First-principles data

Crystal, Case, Functional, Remark, Energy with respect to bulk rutile (P42/mnm) and gas-phase NH₃ at 0 K [meV per cation], Energy of the parent bulk crystal relative to bulk rutile (P42/mnm) [meV per cation]
self-standing TiO₂(001) film of 6 cationic layers derived from the bulk brookite structure, "orientation given for a 9.2 × 5.4 × 5.1 Å bulk cell, each surface carrying 2 adsorbed NH₃ per 50 Å²", LDA on r2SCAN+rVV10 geometries, not checked against measurements; these methods wrongly put other TiO2 phases below rutile, 59.0, -31.7